Computed values

Ru8SiGe7 in R3 was studied in N12 (remark: doubtful: it includes the strain energy of another functional's geometry), where its ΔH_mix relative to RuSi (P213) and RuGe (P213) equals 4.249 meV atom⁻¹.